First-principles data

[rev-vdW-DF2//r2SCAN+rVV10] a-SiO2 with an OH site density of 4.1 sites/nm², inhibitor layer of pyridine (bound by pyridine → pyridine*), 1.45 nm² cell (remark: r2SCAN+rVV10 missed its lab check on layers' densities and losses; one more molecule would fit; one patch of a glass that a learned potential made; the slab has a lower form; this layer may not form): ΔE_rxn per added molecule, 1.4 → 2.1 nm⁻² = -0.70 eV, ΔE_rxn per added molecule, 2.1 → 2.8 nm⁻² = -0.62 eV
[PBEsol ΔSCF on r2SCAN+rVV10 geometries] bare a-InGaZnO4 surface, Cl atom (bonded to Si, and to Ga of the surface) of intact adsorbed SiHCl3, coverage 0.86 per nm² (remark: not checked against measurements; one small patch, and a learned potential made the glass; partly dissociated, with a bond stretched by over 18%; at best metastable, as a reacted form is lower): ΔEB(Cl 2p3/2) relative to Si-bonded Cl in SiHCl3 gas = -1.45 eV